Computed values

With r²SCAN+rVV10, we obtain for Pb substituting for In (site 3 of 4) in In4Al3As2Sb5 [Cm] (1 in 12) (remark: doubtful) a net magnetic moment of the simulation cell (spin only) of 0.380 μB and a maximum spin magnetic moment on a single atom of 0.052 μB.
Calculations on a neutral aluminum monovacancy in orthorhombic InAl2As3 [Cmc2_1, #36] (simulation box of 36 atoms) with DFT-PBEsol (remark: doubtful) yield a net magnetic moment of the simulation cell (spin only) of 0.469 μB and a maximum spin magnetic moment on a single atom of 0.073 μB.